First-principles data

ωB97M-V//ωB97X-D3(BJ) predicts that the gas-phase dissociative ionization e⁻ + OMCTS → C8H23O4Si4 (SMILES [CH2][Si]1(C)O[Si](C)(C)O[Si](C)(C)O[Si](C)(C)O1) + H⁺ + 2 e⁻ (parent molecule: octamethylcyclotetrasiloxane) (remark: not checked against measurements) has a minimum energy thermochemically required for the reaction at 0 K of 17.79 eV.

B2GP-PLYP-D3(BJ)//ωB97X-D3(BJ) gives OH⁻ formation via Lu atom loss upon electron attachment to gas-phase Lu(OH) (remark: not checked against measurements; an atom's spin-orbit lowering may be too small) a minimum energy thermochemically required for the reaction at 0 K of 4.37 eV.

PBE0-D3(BJ)//ωB97X-D3(BJ) predicts that the gas-phase dissociative electron attachment e⁻ + AuMe3(PMe3) → AuMe2(PMe3)⁻ (as loosely held pieces) + CH3 (remark: not checked against measurements) has a minimum energy thermochemically required for the reaction at 0 K of 0.58 eV.

CCSD(T)//ωB97X-D3(BJ) predicts that the gas-phase dissociative electron attachment e⁻ + InMe(SiMe3) → InMe + SiMe3⁻ (remark: not checked against measurements) has a minimum energy thermochemically required for the reaction at 0 K of 0.12 eV.

CCSD(T)//ωB97X-D3(BJ) predicts that the gas-phase dissociative ionization e⁻ + SiMe3 → SiMe2⁺ + CH3 + 2 e⁻ (remark: not checked against measurements) has a minimum energy thermochemically required for the reaction at 0 K of 10.49 eV.

CCSD(T)//ωB97X-D3(BJ) predicts that the gas-phase dissociative ionization e⁻ + SiEtCl2 → SiCl2 + C2H5⁺ + 2 e⁻ (remark: not checked against measurements) has a minimum energy thermochemically required for the reaction at 0 K of 9.96 eV.

ωB97M-V//ωB97X-D3(BJ) predicts that gas-phase CO⁺ formation via e⁻ + RuH2(CO)4 → RuH2(CO)3 + CO⁺ + 2e⁻ (remark: not checked against measurements) has a minimum energy thermochemically required for the reaction at 0 K of 15.72 eV.

PBE0-D3(BJ)//ωB97X-D3(BJ) gives the gas-phase dissociative electron attachment e⁻ + ScF2 → ScF + F⁻ (remark: not checked against measurements) a minimum energy thermochemically required for the reaction at 0 K of 3.22 eV.

r2SCAN-D4//ωB97X-D3(BJ) predicts that the polar dissociation of an isolated GaH2(NH2) molecule to GaH(NH2)⁺ and H⁻ by electron impact (remark: not checked against measurements) has a minimum energy thermochemically required for the reaction at 0 K of 9.61 eV.

ωB97M-V//ωB97X-D3(BJ) predicts that the gas-phase dissociative ionization e⁻ + GeMe3(NMe2) → GeMe2(NMe2) + CH3⁺ + 2 e⁻ (remark: not checked against measurements) has a minimum energy thermochemically required for the reaction at 0 K of 13.03 eV.

ωB97M-V//ωB97X-D3(BJ) predicts that the gas-phase dissociative electron attachment e⁻ + CF3Br → CF3 + Br⁻ (remark: not checked against measurements) has a minimum energy thermochemically required for the reaction at 0 K of -0.25 eV.

CCSD(T)//ωB97X-D3(BJ) predicts that the gas-phase dissociative electron attachment e⁻ + ZrMeCl2 → ZrCl2⁻ + CH3 (remark: not checked against measurements) has a minimum energy thermochemically required for the reaction at 0 K of 1.58 eV.

ωB97M-V//ωB97X-D3(BJ) gives dissociative ionization of gas-phase MoF2 by electron impact to give MoF⁺ + F + 2e⁻ (remark: not checked against measurements) a minimum energy thermochemically required for the reaction at 0 K of 13.12 eV.

CCSD(T)//ωB97X-D3(BJ) gives the electron-attachment-induced fragmentation of vapor-phase RuOF3 into RuF3⁻ and neutral O (remark: not checked against measurements; a large triples correction) a minimum energy thermochemically required for the reaction at 0 K of 0.93 eV.

CCSD(T)//ωB97X-D3(BJ) predicts that the gas-phase ion-pair formation e⁻ + MoCp(CO) → Mo(CO)⁺ + Cp⁻ + e⁻ (remark: not checked against measurements; some of this molecule's thresholds have a large triples correction; a ground state's spin is unsure) has a minimum energy thermochemically required for the reaction at 0 K of 8.80 eV.

r2SCAN-D4//ωB97X-D3(BJ) gives the gas-phase dissociative ionization e⁻ + RuClBr → RuCl⁺ + Br + 2 e⁻ (remark: not checked against measurements) a minimum energy thermochemically required for the reaction at 0 K of 11.75 eV.

PBE0-D3(BJ)//ωB97X-D3(BJ) predicts that the gas-phase dissociative electron attachment e⁻ + Sn(acac)2 → Sn(acac)⁻ + acac (acac: acetylacetonato) (remark: not checked against measurements; a ground state's spin is unsure) has a minimum energy thermochemically required for the reaction at 0 K of 2.92 eV.

PBE0-D3(BJ)//ωB97X-D3(BJ) predicts that the gas-phase dissociative electron attachment e⁻ + Zn(acac)2 → Zn(acac) + acac⁻ (acac: acetylacetonato) (remark: not checked against measurements) has a minimum energy thermochemically required for the reaction at 0 K of 1.50 eV.

PBE0-D3(BJ)//ωB97X-D3(BJ) gives the gas-phase dissociative ionization e⁻ + MoCl(PMe3) → MoCl + PMe3⁺ + 2 e⁻ (remark: not checked against measurements) a minimum energy thermochemically required for the reaction at 0 K of 9.33 eV.

PBE0-D3(BJ)//ωB97X-D3(BJ) predicts that the gas-phase dissociative electron attachment e⁻ + Cr(acac)3 → Cr(acac)2⁻ + acac (acac: acetylacetonato) (remark: not checked against measurements) has a minimum energy thermochemically required for the reaction at 0 K of 2.94 eV.

PBE0-D3(BJ)//ωB97X-D3(BJ) gives the gas-phase dissociative electron attachment e⁻ + Mo(EtCp)H2 → MoH2 + EtCp⁻ (remark: not checked against measurements) a minimum energy thermochemically required for the reaction at 0 K of 1.74 eV.

CCSD(T)//ωB97X-D3(BJ) gives the gas-phase dissociative electron attachment e⁻ + SiH2F2 → SiHF2 + H⁻ (remark: not checked against measurements) a minimum energy thermochemically required for the reaction at 0 K of 3.39 eV.

r2SCAN-D4//ωB97X-D3(BJ) predicts that the gas-phase dissociative electron attachment e⁻ + YCl2(NHMe) → YCl(NHMe)⁻ + Cl (remark: not checked against measurements) has a minimum energy thermochemically required for the reaction at 0 K of 4.53 eV.

B2GP-PLYP-D3(BJ)//ωB97X-D3(BJ) gives the NH2⁻ + Nb(NH2) fragmentation channel in DEA to gaseous Nb(NH2)2 (remark: not checked against measurements) a minimum energy thermochemically required for the reaction at 0 K of 3.43 eV.

PBE0-D3(BJ)//ωB97X-D3(BJ) predicts that the gas-phase electron-impact dissociative ionization SiH2(CF3) + e⁻ → H⁺ + SiH(CF3) + 2e⁻ (remark: not checked against measurements) has a minimum energy thermochemically required for the reaction at 0 K of 16.56 eV.

r2SCAN-D4//ωB97X-D3(BJ) predicts that the gas-phase dissociative electron attachment e⁻ + NMe2Pr → (CH3)2NCHCH2CH3⁻ + H (parent molecule: N,N-dimethylpropylamine) (remark: not checked against measurements) has a minimum energy thermochemically required for the reaction at 0 K of 4.01 eV.

CCSD(T)//ωB97X-D3(BJ) gives the electron-attachment-induced cleavage of vapor-phase HfBr2 into neutral HfBr and the atomic bromine anion (remark: not checked against measurements) a minimum energy thermochemically required for the reaction at 0 K of 1.24 eV.

CCSD(T)//ωB97X-D3(BJ) predicts that the gas-phase electron-impact dissociative ionization IrBr4 + e⁻ → Br⁺ + IrBr3 + 2e⁻ (remark: not checked against measurements; a ground state's spin is unsure) has a minimum energy thermochemically required for the reaction at 0 K of 13.43 eV.

ωB97M-V//ωB97X-D3(BJ) gives the gas-phase dissociative ionization e⁻ + SbEtCl2 → SbEtCl + Cl⁺ + 2 e⁻ (remark: not checked against measurements) a minimum energy thermochemically required for the reaction at 0 K of 16.45 eV.

ωB97M-V//ωB97X-D3(BJ) predicts that the gas-phase ion-pair formation e⁻ + MgCp(SMe) → MgCp⁺ + SMe⁻ + e⁻ (remark: not checked against measurements) has a minimum energy thermochemically required for the reaction at 0 K of 7.98 eV.

B2GP-PLYP-D3(BJ)//ωB97X-D3(BJ) predicts that the gas-phase dissociative ionization e⁻ + WEtCl5 → WCl5⁺ + C2H5 + 2 e⁻ (remark: not checked against measurements) has a minimum energy thermochemically required for the reaction at 0 K of 9.49 eV.

B2GP-PLYP-D3(BJ)//ωB97X-D3(BJ) predicts that the gas-phase ion-pair formation e⁻ + 4-MeOC6H4NH2 → C7H7O⁺ (SMILES COc1cc[c]cc1) + NH2⁻ + e⁻ (parent molecule: 4-methoxyaniline) (remark: not checked against measurements; a ground state's spin is unsure) has a minimum energy thermochemically required for the reaction at 0 K of 11.88 eV.